Computed values

compound, symmetry, theory, minimum optical phonon frequency ω_min at the Γ point (imaginary modes negative) [1/cm]
ordered GaAs₀.₆Sb₀.₄, "R3m, #160", GGA-PBEsol, 34.87